CsInBr2 [No. 15], neutral In vacancy (VIn), 32-atom host supercell, chemical potentials taken from the elemental phases; DFT (PBEsol); formation energy 0.5 eV
GdAl3C3 [No. 194]; GAM; density of states within about 0.4 eV of the Fermi energy 0.073 states/eV per atom; spin polarisation of the electronic states near the Fermi level 50.29 %; largest single-site spin moment (m_max) 6.770 μB
LaHfAu2Ga2 [P-6m2]; r2SCAN meta-GGA; density of states within about 0.2 eV of the Fermi energy 0.672 states/eV per atom
Al3BNP3 [Cm], (010) surface, 3.5 Å film; DFT (PBEsol); electron affinity 3.6 eV
ordered NbW0.2Mo0.8 [No. 123]; PET-OMAD-S (machine-learned potential); lowest q = 0 optical phonon frequency ν_opt (minus sign if imaginary) 43.34 cm-1
Cr4Al, (110) film, about 9 Å thick ({310} on the underlying cubic axes); HISS; electron work function 3.8 eV
Ba4PoI4 [No. 12], S atom occupying an I lattice site (SI) (5-fold site), substituted fraction x = 1/12; HSE06 hybrid DFT; density of states within about 0.4 eV of the Fermi energy 0.404 states/eV per atom
YRhPdZn [No. 216], (110) surface, d_slab = 4.5 Å; HSE06 hybrid DFT (remark: doubtful); electron work function 3.3 eV
Ag2Cu3 [P42/m], Cd substituting for Cu (next to 6 Ag and 6 Cu), 1 in 18; SevenNet-0 (machine-learned potential); substitution energy E_sub -0.1 eV
Sr2AgCuAs2 [No. 187]; CAM-B3LYP; theoretical largest energy gap near the Fermi level 3.041 eV; theoretical E_LUMO − E_HOMO 3.041 eV
CrAu8Ag2 [No. 2], (001) surface, d_slab = 7.6 Å; SevenNet-0 (machine-learned potential) (remark: not the ground state); surface formation energy 0.9 J m⁻²
Y2SiSe [No. 141]; HSE06 hybrid DFT (remark: doubtful: it includes the strain energy of another functional's geometry); formation enthalpy -1.5 eV per atom
SrRhZnIn [No. 160], (11-20) surface, d_slab = 8.8 Å; DFT (PBEsol); density of states within about 0.2 eV of the Fermi energy 0.689 states/eV per atom
Ca3Cu4Si2 [No. 12], (010) surface, d_slab = 4.0 Å; AM05; density of states within about 0.2 eV of the Fermi energy 0.538 states/eV per atom
Sr5Ga2 [No. 15], (001) surface, d_slab = 8.1 Å; r2SCAN meta-GGA; electron work function 2.7 eV
MgMnCu2S4 [No. 121]; DFT-LDA; density of states within about 0.2 eV of the Fermi energy 0.377 states/eV per atom; spin polarisation of the electronic states near the Fermi level 96.54 %; largest single-site spin moment (m_max) 3.386 μB
La3Ga3Ge [Imm2]; SevenNet-0 (machine-learned potential); formation enthalpy -0.7 eV per atom
TiAgIn [No. 194], (11-20) surface, d_slab = 7.0 Å; DFT (PBEsol); density of states within about 0.2 eV of the Fermi energy 0.989 states/eV per atom
Ca2Ag4ZnGa3 [No. 115]; HSE06 hybrid DFT; density of states within about 0.4 eV of the Fermi energy 0.387 states/eV per atom
Ni3PtS4 [No. 69]; DFT-LDA (remark: doubtful: it includes the strain energy of another functional's geometry); mixing energy relative to PtS and NiS in the P42/mmc structure 4.727 meV/atom
AgGaSn2 [No. 123]; HSE06 hybrid DFT; density of states within about 0.4 eV of the Fermi energy 0.329 states/eV per atom
MoAl4 [No. 87], (100) surface, d_slab = 13.1 Å; HSE06 hybrid DFT; theoretical Eg 0.0 eV
gamma2-Mn5Al8, W atom occupying a Mn lattice site (WMn) (next to 7 Al and 5 Mn), substituted fraction x = 1/10; r2SCAN meta-GGA (remark: doubtful); density of states within about 0.4 eV of the Fermi energy 0.527 states/eV per atom; spin polarisation of the electronic states near the Fermi level -28.91 %; total spin magnetic moment of the cell 18.78 μB; largest single-site spin moment (m_max) 3.419 μB
Ta2VRu5 [No. 55], (100) surface, d_slab = 5.3 Å; HSE06 hybrid DFT; theoretical Eg 0.0 eV
Hg2Zn3CdS2Se4 [No. 1]; HSE06 hybrid DFT; θD from elastic constants 221.6 K
β-gallium nitride, Cr atom occupying a Ga lattice site (CrGa), x_Cr = 6.25%; r2SCAN meta-GGA; unit-cell parameter a 4.504 Å; average of the 4 shortest interatomic distances from the doping site 1.953 Å; relative change in volume per atom 0.382 %
SrGa6 [P4/mmm], neutral B interstitial, 28-atom cell; HSE06 hybrid DFT; density of states within about 0.4 eV of the Fermi energy 0.255 states/eV per atom
ordered NbW0.5Mo0.5 [No. 216]; DFT-LDA; density of states within about 0.2 eV of the Fermi energy 0.621 states/eV per atom; avg. Fermi velocity vF 7.796 10⁵ m/s
ordered Si0.5Ge0.5C [No. 31]; RPA@r2SCAN; formation enthalpy 0.1 eV per atom
lithium, film with its surfaces parallel to the (0001) planes, thickness of about 15 Å, with substitution of the outermost Li by Mn; DFT-LDA; net magnetization 1.4 μB per atom
CaLaAgTe3 [Cmcm]; MACE-MPA-0 (machine-learned potential); GH 14.87 GPa; E_Hill 38.62 GPa; νH 0.299; longitudinal sound speed in the polycrystalline material 2.992 km s⁻¹; shear sound speed (polycrystalline) 1.603 km s⁻¹; θD from elastic constants 167.8 K
cristobalite-type germanium dioxide [No. 92], Co atom occupying a Ge lattice site (CoGe), substituted fraction x = 1/8; SCAN+rVV10 (remark: doubtful: it includes the strain energy of another functional's geometry); substitution energy E_sub 3.4 eV